Calculations on La dissolved in OsAl (space group Pm-3m, no. 221) (chemical-potential range limited by precipitation of the pure elements or by vacancies forming spontaneously, without other compounds as competing phases) with PBEsol on r2SCAN geometries (remark: the same calculation in r2SCAN missed its lab check; this route is in doubt) yield an activation energy for Os-vacancy-mediated diffusion at equilibrium under Os-rich conditions, referenced to the most stable site of 4.04 eV, an equilibrium activation energy for diffusion by the Al vacancy mechanism, relative to its most stable site (Os-rich limit) of 5.87 eV, an equilibrium activation energy for diffusion by the Os vacancy mechanism, relative to its most stable site (Al-rich limit) of 3.34 eV and an activation energy for Al-vacancy-mediated diffusion at equilibrium under Al-rich conditions, referenced to the most stable site of 7.99 eV.